{"formula": "Si_C near the 4H-SiC(11-20)/SiO2 interface", "case": "on the 4H-SiC side, 0.5 Å from interface 1, site with 4 Si nearest neighbors", "xc": "TASK", "remark": "one site in one model; a metastable level in HSE06; includes a wider rearrangement of the stack; involves a charge that breaks a bond of the interface's own; the same calculation in HSE06 missed its lab check", "ε(+1/0) − E_VBM, 4H-SiC [eV]": 1.50, "ε(0/-1) − E_VBM, 4H-SiC [eV]": 1.93, "ε(-1/-2) − E_VBM, 4H-SiC [eV]": 2.67}